Computed values

Crystal  Space group  Case  Theory  Energy of formation [eV per atom]
Ga3SbSeS2  Cm, #8  -  r2SCAN+rVV10  -0.55
Cu2TiO4  P-1, #2  -  r2SCAN+U+rVV10  -1.85
Sr2MoO5  P212121  -  r2SCAN meta-GGA  -2.83
HoCoFeCl7  P-1  -  r2SCAN+U+rVV10  -1.72
Ni2In-type MnNiGe  -  -  r2SCAN meta-GGA  -0.29
MgZnBeS3  Pmn2_1, #31  -  r2SCAN+rVV10  -1.25
TiGa3Si2  Pmmn, #59  -  r2SCAN meta-GGA  -0.18
GaAlS3  P-3m1, #164  spin polarisation off  r2SCAN+rVV10  -0.92